| formula | symmetry | case | functional | remark | surface energy [J m-2] |
|---|---|---|---|---|---|
| Rb2RhCo2S4 | Fmmm | (110) face, 9.8 Å film | PBEsol | - | 0.88 |
| Rh4Co | I4/m | (110) face, 12.5 Å film | vdW-DF-C09 | doubtful: it includes the strain energy of another functional's geometry | 3.32 |
| Rh2NiAl3 | P4/mmm | (110) face, 8.4 Å film | r²SCAN+SOC | doubtful: it includes the strain energy of another functional's geometry | 1.85 |
| Ti3NbFe2 | P4/mmm | (110) surface, 10.4 Å film | LDA | doubtful: it includes the strain energy of another functional's geometry | 2.51 |
| SrMg4Ag2 | P42/mnm | (001) face, 6.8 Å film | r²SCAN | - | 0.84 |
| tetragonal diiron boride | I4/mcm | (101) face, 6.4 Å film | PET-OMat-S (machine-learned potential) | - | 2.74 |
| Sr2CuCrO3S | P4/nmm | (100) face, 9.7 Å film | HSE06 | - | 0.94 |
| ZrNiSi | P4/nmm | (001) face, 6.3 Å film | PBEsol | - | 1.94 |
| Ti3Ru | P4/mmm | (110) face, 6.4 Å film | PBEsol | - | 2.17 |
| ordered Hf2.5Ti0.5Rh2 | P4/mmm | (101) face, 9.6 Å film | r²SCAN+SOC | doubtful: it includes the strain energy of another functional's geometry | 2.39 |
| La2PdAl6 | P-3m1 | (10-10) face, 21.0 Å film | LDA | doubtful: it includes the strain energy of another functional's geometry | 1.14 |
| Co2AlSi | Fm-3m | (110) face, 3.9 Å film | BEEF-vdW | doubtful: it includes the strain energy of another functional's geometry | 1.85 |
| Ti3Ni2 | P4/mmm | (110) face, 8.4 Å film | AM05 | doubtful: it includes the strain energy of another functional's geometry | 2.00 |
| BaCaZn | C2/m | (110) face, 8.5 Å film | PBEsol | - | 0.49 |
| SrCa4Ag2 | P21/m | (100) surface, 7.7 Å film | MS0 | doubtful: it includes the strain energy of another functional's geometry | 0.57 |
| ZrTiN | C2/m | (001) face, 14.8 Å film | PET-OMat-S (machine-learned potential) | - | 1.63 |